{"compound": "Mg-La-Pd compound MgLaPd2", "space_group": "R-3m", "method": "HSE", "remark": "doubtful: it includes the strain energy of another functional's geometry", "formation enthalpy [eV atom⁻¹]": -0.91}